Relaxed structures from a DFT study of a neutral Te atom on Si's site in H-covered Si(001)-2×1, strained by −1.5% in its plane

They can include metastable forms and reference structures, such as a clean host or a free molecule. Learned potentials proposed many of the starting structures, and made any amorphous part.

A slab (H48Si223Te), relaxed in r2SCAN+rVV10 with the first 64 atoms held:
272
Lattice="15.1441 0 0 0 15.1441 0 0 0 32.5" pbc="T T F"
H 1.122 1.893 6
H 2.664 1.893 6
H 4.908 1.893 6
H 6.45 1.893 6
H 8.694 1.893 6
H 10.236 1.893 6
H 12.48 1.893 6
H 14.022 1.893 6
H 1.122 5.679 6
H 2.664 5.679 6
H 4.908 5.679 6
H 6.45 5.679 6
H 8.694 5.679 6
H 10.236 5.679 6
H 12.48 5.679 6
H 14.022 5.679 6
H 1.122 9.465 6
H 2.664 9.465 6
H 4.908 9.465 6
H 6.45 9.465 6
H 8.694 9.465 6
H 10.236 9.465 6
H 12.48 9.465 6
H 14.022 9.465 6
H 1.122 13.251 6
H 2.664 13.251 6
H 4.908 13.251 6
H 6.45 13.251 6
H 8.694 13.251 6
H 10.236 13.251 6
H 12.48 13.251 6
H 14.022 13.251 6
Si 0 1.893 6.98
Si 3.786 1.893 6.98
Si 7.572 1.893 6.98
Si 11.358 1.893 6.98
Si 0 5.679 6.98
Si 3.786 5.679 6.98
Si 7.572 5.679 6.98
Si 11.358 5.679 6.98
Si 0 9.465 6.98
Si 3.786 9.465 6.98
Si 7.572 9.465 6.98
Si 11.358 9.465 6.98
Si 0 13.251 6.98
Si 3.786 13.251 6.98
Si 7.572 13.251 6.98
Si 11.358 13.251 6.98
Si 0 0 8.354
Si 3.786 0 8.354
Si 7.572 0 8.354
Si 11.358 0 8.354
Si 0 3.786 8.354
Si 3.786 3.786 8.354
Si 7.572 3.786 8.354
Si 11.358 3.786 8.354
Si 0 7.572 8.354
Si 3.786 7.572 8.354
Si 7.572 7.572 8.354
Si 11.358 7.572 8.354
Si 0 11.358 8.354
Si 3.786 11.358 8.354
Si 7.572 11.358 8.354
Si 11.358 11.358 8.354
Si 1.894 -0.001 9.725
Si 5.679 0.002 9.732
Si 1.894 3.784 9.726
Si 5.675 3.771 9.724
Si 9.47 3.768 9.719
Si 13.252 3.782 9.733
Si 1.894 7.572 9.729
Si 5.677 7.574 9.724
Si 9.465 7.57 9.723
Si 13.251 7.57 9.736
Si 1.893 11.361 9.725
Si 5.673 11.38 9.719
Si 9.47 11.372 9.72
Si 13.251 11.356 9.735
Si 9.467 15.142 9.727
Si 13.252 15.142 9.732
Si 1.896 1.891 11.101
Si 5.682 1.891 11.119
Si 9.474 1.888 11.109
Si 13.257 1.89 11.113
Si 1.889 5.677 11.1
Si 5.636 5.671 11.082
Si 9.51 5.668 11.072
Si 13.257 5.675 11.113
Si 1.885 9.468 11.099
Si 5.627 9.481 11.072
Si 9.503 9.473 11.075
Si 13.253 9.462 11.115
Si 13.256 13.25 11.113
Si 1.895 13.252 11.101
Si 5.68 13.256 11.118
Si 9.472 13.253 11.108
Si 7.575 5.457 12.323
Si 7.559 9.697 12.31
Si 0.012 1.89 12.485
Si 3.782 1.888 12.485
Si 7.586 1.881 12.485
Si 11.362 1.886 12.489
Si 0.011 5.676 12.488
Si 3.769 5.668 12.488
Si 11.363 5.668 12.491
Si 0.006 9.464 12.488
Si 3.767 9.476 12.485
Si 11.36 9.466 12.494
Si 0.011 13.25 12.485
Si 3.78 13.255 12.485
Si 7.583 13.264 12.485
Si 11.359 13.25 12.488
Si 3.748 7.573 13.843
Si 3.781 -0.001 13.868
Si 7.592 0 13.879
Si 7.595 3.747 13.891
Si 0.019 3.781 13.863
Si 3.776 3.777 13.865
Si 11.361 3.776 13.87
Si 0.025 7.569 13.86
Te 7.623 7.578 13.877
Si 11.401 7.565 13.859
Si 0.017 11.358 13.862
Si 3.775 11.365 13.865
Si 7.588 11.398 13.888
Si 11.359 11.36 13.869
Si 0.018 15.142 13.864
Si 11.357 15.14 13.87
Si 5.684 0 15.224
Si 5.679 3.773 15.223
Si 13.266 3.778 15.226
Si 13.279 7.567 15.234
Si 5.677 11.366 15.225
Si 13.264 11.356 15.225
Si 13.262 15.14 15.224
Si 1.897 3.781 15.268
Si 9.485 3.772 15.276
Si 1.897 7.57 15.275
Si 1.895 11.36 15.267
Si 9.481 11.36 15.272
Si 1.9 15.142 15.267
Si 9.479 15.137 15.272
Si 5.475 7.574 15.388
Si 9.763 7.555 15.505
Si 5.69 1.887 16.599
Si 13.265 1.887 16.594
Si 5.69 5.633 16.63
Si 13.267 5.669 16.594
Si 5.684 9.51 16.633
Si 13.263 9.465 16.593
Si 13.263 13.248 16.594
Si 5.687 13.254 16.599
Si 1.903 1.889 16.655
Si 9.483 1.882 16.664
Si 9.502 5.614 16.718
Si 1.908 5.672 16.654
Si 1.904 9.468 16.654
Si 9.497 9.509 16.71
Si 9.478 13.248 16.661
Si 1.902 13.251 16.654
Si 3.828 1.89 18.004
Si 7.554 1.888 18.002
Si 11.41 1.886 18.008
Si 15.124 1.887 18.003
Si 3.819 5.666 18.018
Si 7.558 5.665 18.02
Si 11.433 5.654 18.033
Si 15.128 5.669 18.002
Si 3.814 9.474 18.021
Si 7.554 9.465 18.018
Si 11.427 9.479 18.028
Si 15.124 9.464 18.002
Si 7.551 13.245 18.001
Si 11.407 13.247 18.006
Si 15.123 13.247 18.002
Si 3.825 13.251 18.003
Si 3.845 3.772 19.395
Si 7.545 3.77 19.392
Si 11.442 3.764 19.406
Si 15.114 3.777 19.383
Si 3.85 7.569 19.38
Si 7.542 7.566 19.386
Si 11.424 7.568 19.382
Si 15.111 7.567 19.375
Si 3.84 11.368 19.394
Si 7.538 11.361 19.389
Si 11.434 11.369 19.404
Si 15.111 11.356 19.382
Si 3.845 15.142 19.382
Si 7.539 15.138 19.381
Si 11.423 15.139 19.383
Si 15.111 15.139 19.381
Si 1.904 3.775 20.671
Si 9.489 3.775 20.667
Si 1.907 7.567 20.658
Si 9.486 7.566 20.664
Si 1.901 11.36 20.671
Si 9.482 11.357 20.667
Si 1.906 15.14 20.663
Si 9.481 15.139 20.66
Si 5.695 7.567 20.849
Si 13.269 7.566 20.849
Si 5.694 15.14 20.846
Si 5.696 3.777 20.854
Si 13.281 3.769 20.867
Si 5.693 11.357 20.852
Si 13.277 11.361 20.864
Si 13.269 15.138 20.852
Si 1.905 1.883 22.011
Si 9.485 1.883 22.006
Si 1.908 5.675 22.001
Si 9.484 5.672 22.002
Si 1.909 9.46 22.001
Si 9.481 9.461 22.001
Si 9.481 13.25 22.006
Si 1.905 13.252 22.011
Si 5.696 1.884 22.26
Si 13.277 1.879 22.272
Si 5.697 5.673 22.257
Si 13.271 5.673 22.259
Si 5.696 9.461 22.255
Si 13.27 9.459 22.259
Si 5.695 13.249 22.258
Si 13.275 13.252 22.27
Si 0.124 1.881 23.528
Si 3.701 1.885 23.513
Si 7.693 1.886 23.512
Si 11.274 1.882 23.515
Si 0.122 5.676 23.513
Si 3.7 5.673 23.507
Si 7.694 5.673 23.508
Si 11.273 5.672 23.51
Si 0.122 9.459 23.512
Si 3.7 9.459 23.506
Si 7.692 9.461 23.508
Si 11.272 9.459 23.508
Si 3.701 13.247 23.512
Si 7.691 13.25 23.512
Si 11.272 13.247 23.512
Si 0.123 13.253 23.528
Si 0.713 3.783 24.757
Si 3.112 3.781 24.752
Si 8.283 3.78 24.752
Si 10.683 3.779 24.753
Si 0.714 7.568 24.756
Si 3.113 7.566 24.751
Si 8.282 7.567 24.75
Si 10.681 7.566 24.751
Si 0.714 11.351 24.756
Si 3.114 11.351 24.752
Si 8.281 11.354 24.751
Si 10.681 11.352 24.752
Si 0.721 15.139 24.776
Si 3.12 15.138 24.762
Si 8.282 15.139 24.759
Si 10.681 15.136 24.76
H 0.157 3.791 26.143
H 3.675 3.785 26.134
H 7.723 3.783 26.135
H 11.241 3.781 26.137
H 0.156 7.569 26.14
H 3.677 7.566 26.133
H 7.721 7.566 26.134
H 11.241 7.567 26.135
H 0.159 11.345 26.142
H 3.677 11.348 26.134
H 11.239 11.349 26.136
H 7.721 11.352 26.135
H 3.691 15.139 26.141
H 7.72 15.141 26.142
H 11.242 15.134 26.143
H 0.166 15.138 26.161

A slab (H47Si223Te), relaxed in r2SCAN+rVV10 with the first 64 atoms held:
271
Lattice="15.1441 0 0 0 15.1441 0 0 0 32.5" pbc="T T F"
H 1.122 1.893 6
H 2.664 1.893 6
H 4.908 1.893 6
H 6.45 1.893 6
H 8.694 1.893 6
H 10.236 1.893 6
H 12.48 1.893 6
H 14.022 1.893 6
H 1.122 5.679 6
H 2.664 5.679 6
H 4.908 5.679 6
H 6.45 5.679 6
H 8.694 5.679 6
H 10.236 5.679 6
H 12.48 5.679 6
H 14.022 5.679 6
H 1.122 9.465 6
H 2.664 9.465 6
H 4.908 9.465 6
H 6.45 9.465 6
H 8.694 9.465 6
H 10.236 9.465 6
H 12.48 9.465 6
H 14.022 9.465 6
H 1.122 13.251 6
H 2.664 13.251 6
H 4.908 13.251 6
H 6.45 13.251 6
H 8.694 13.251 6
H 10.236 13.251 6
H 12.48 13.251 6
H 14.022 13.251 6
Si 0 1.893 6.98
Si 3.786 1.893 6.98
Si 7.572 1.893 6.98
Si 11.358 1.893 6.98
Si 0 5.679 6.98
Si 3.786 5.679 6.98
Si 7.572 5.679 6.98
Si 11.358 5.679 6.98
Si 0 9.465 6.98
Si 3.786 9.465 6.98
Si 7.572 9.465 6.98
Si 11.358 9.465 6.98
Si 0 13.251 6.98
Si 3.786 13.251 6.98
Si 7.572 13.251 6.98
Si 11.358 13.251 6.98
Si 0 0 8.354
Si 3.786 0 8.354
Si 7.572 0 8.354
Si 11.358 0 8.354
Si 0 3.786 8.354
Si 3.786 3.786 8.354
Si 7.572 3.786 8.354
Si 11.358 3.786 8.354
Si 0 7.572 8.354
Si 3.786 7.572 8.354
Si 7.572 7.572 8.354
Si 11.358 7.572 8.354
Si 0 11.358 8.354
Si 3.786 11.358 8.354
Si 7.572 11.358 8.354
Si 11.358 11.358 8.354
Si 1.893 0 9.723
Si 5.679 0 9.729
Si 9.465 0 9.723
Si 13.251 0 9.728
Si 1.893 3.786 9.723
Si 5.679 3.786 9.729
Si 9.465 3.786 9.723
Si 13.251 3.786 9.728
Si 1.893 7.572 9.723
Si 5.679 7.572 9.729
Si 9.465 7.572 9.723
Si 13.251 7.572 9.728
Si 1.893 11.358 9.723
Si 5.679 11.358 9.729
Si 9.465 11.358 9.723
Si 13.251 11.358 9.729
Si 1.893 1.893 11.094
Si 5.679 1.893 11.105
Si 9.465 1.893 11.095
Si 13.251 1.893 11.105
Si 1.893 5.679 11.094
Si 5.679 5.679 11.105
Si 9.465 5.679 11.094
Si 13.251 5.679 11.105
Si 1.893 9.465 11.094
Si 5.679 9.465 11.105
Si 9.465 9.465 11.094
Si 13.251 9.465 11.105
Si 1.893 13.251 11.094
Si 5.679 13.251 11.105
Si 9.465 13.251 11.095
Si 13.251 13.251 11.105
Si 0.006 1.893 12.472
Si 3.78 1.892 12.474
Si 7.578 1.893 12.474
Si 11.352 1.892 12.474
Si 0.007 5.679 12.473
Si 3.78 5.678 12.474
Si 7.578 5.679 12.473
Si 11.352 5.678 12.473
Si 0.006 9.466 12.473
Si 3.779 9.465 12.474
Si 7.578 9.466 12.473
Si 11.352 9.464 12.474
Si 0.007 13.253 12.473
Si 3.78 13.251 12.474
Si 7.578 13.252 12.474
Si 11.352 13.251 12.474
Si 0.012 0.001 13.846
Si 3.775 -0.001 13.849
Si 7.583 0 13.848
Si 11.348 -0.001 13.848
Si 0.011 3.786 13.846
Si 3.775 3.785 13.848
Si 7.583 3.786 13.847
Si 11.348 3.785 13.847
Si 0.011 7.573 13.846
Si 3.775 7.572 13.847
Si 7.583 7.572 13.847
Si 11.348 7.571 13.847
Si 0.011 11.36 13.846
Si 3.774 11.358 13.848
Si 7.582 11.359 13.847
Si 11.348 11.357 13.847
Si 1.893 0.001 15.244
Si 5.679 -0.001 15.202
Si 9.465 -0.001 15.244
Si 13.253 -0.001 15.201
Si 1.892 3.785 15.244
Si 5.679 3.784 15.2
Si 9.465 3.784 15.243
Si 13.253 3.784 15.199
Si 1.893 7.573 15.244
Si 5.679 7.572 15.2
Si 9.465 7.571 15.242
Si 13.252 7.571 15.2
Si 1.891 11.359 15.244
Si 5.679 11.359 15.2
Si 9.465 11.359 15.242
Si 13.252 11.359 15.2
Si 1.893 1.893 16.629
Si 5.679 1.893 16.568
Si 9.466 1.892 16.628
Si 13.254 1.892 16.567
Si 1.892 5.678 16.626
Si 5.677 5.678 16.564
Si 9.466 5.678 16.624
Si 13.255 5.677 16.565
Si 1.891 9.466 16.627
Si 5.677 9.466 16.564
Si 9.466 9.465 16.624
Si 13.255 9.465 16.564
Si 1.892 13.252 16.628
Si 5.678 13.251 16.568
Si 9.465 13.25 16.628
Si 13.253 13.251 16.568
Si 3.819 1.895 17.973
Si 7.541 1.888 17.972
Si 11.392 1.89 17.97
Si 15.113 1.888 17.975
Si 3.816 5.679 17.97
Si 7.54 5.673 17.966
Si 11.392 5.675 17.966
Si 15.113 5.675 17.974
Si 3.816 9.47 17.97
Si 7.54 9.466 17.966
Si 11.392 9.47 17.965
Si 15.112 9.463 17.974
Si 15.113 13.249 17.975
Si 3.816 13.255 17.971
Si 7.54 13.25 17.972
Si 11.391 13.255 17.97
Si 3.829 0.003 19.348
Si 11.407 0 19.349
Si 3.83 3.79 19.348
Si 7.524 3.783 19.346
Si 11.414 3.784 19.342
Si 15.102 3.782 19.348
Si 3.823 7.575 19.34
Si 7.521 7.569 19.335
Si 11.418 7.573 19.332
Si 15.1 7.569 19.347
Si 3.828 11.362 19.345
Si 7.523 11.354 19.346
Si 11.412 11.36 19.343
Si 15.101 11.355 19.348
Si 7.524 15.141 19.351
Si 15.098 15.141 19.351
Si 1.892 0 20.633
Si 1.894 3.784 20.636
Si 9.469 3.768 20.618
Si 1.892 7.572 20.635
Si 9.471 7.57 20.598
Si 1.893 11.36 20.634
Si 9.468 11.369 20.62
Si 9.466 15.142 20.629
Si 5.674 0 20.812
Si 5.68 3.778 20.813
Si 13.255 3.776 20.812
Si 5.674 7.573 20.797
Si 13.251 7.57 20.811
Si 5.678 11.367 20.809
Si 13.253 11.363 20.813
Si 13.251 15.142 20.817
Si 9.496 5.682 21.936
Si 9.49 9.458 21.939
Si 1.891 1.891 21.976
Si 9.468 1.888 21.977
Si 1.892 5.678 21.975
Si 1.891 9.466 21.974
Si 1.891 13.252 21.976
Si 9.467 13.252 21.975
Si 5.668 1.889 22.225
Si 13.256 1.889 22.229
Si 5.643 5.686 22.208
Si 13.27 5.675 22.215
Si 5.639 9.461 22.205
Si 13.267 9.464 22.216
Si 13.255 13.25 22.229
Si 5.667 13.254 22.224
Si 7.681 5.583 23.383
Si 7.672 9.561 23.385
Si 0.103 1.892 23.487
Si 3.679 1.888 23.486
Si 7.667 1.878 23.471
Si 11.26 1.879 23.482
Si 11.263 5.631 23.464
Si 0.107 5.679 23.491
Si 3.672 5.675 23.497
Si 0.106 9.469 23.49
Si 3.671 9.465 23.495
Si 11.26 9.5 23.464
Si 0.104 13.254 23.486
Si 3.679 13.252 23.486
Si 7.667 13.265 23.469
Si 11.257 13.253 23.482
Si 0.693 0.001 24.732
Si 0.692 3.783 24.732
Si 3.091 3.777 24.735
Si 8.265 3.76 24.726
Si 10.661 3.763 24.736
Si 0.691 7.574 24.732
Si 3.092 7.571 24.738
Si 10.783 7.564 24.672
Si 0.692 11.363 24.732
Si 3.09 11.363 24.734
Si 8.26 11.383 24.725
Si 10.656 11.37 24.735
Si 3.091 15.142 24.733
Si 8.265 15.142 24.733
Si 10.662 15.138 24.733
Te 8.147 7.568 25.009
H 0.132 0.002 26.116
H 7.699 0 26.114
H 0.133 3.789 26.117
H 3.651 3.78 26.119
H 7.667 3.835 26.092
H 11.219 3.793 26.12
H 0.13 7.576 26.117
H 3.653 7.569 26.122
H 11.225 7.567 26.096
H 7.664 11.317 26.093
H 11.213 11.339 26.12
H 0.132 11.361 26.116
H 3.651 11.356 26.118
H 3.653 15.141 26.116
H 11.222 15.137 26.118
